DFT results

palladium diphosphide (PdP2) (#15), -1.6% axial strain in the [001] direction by LDA => computed smallest direct gap 0.653 eV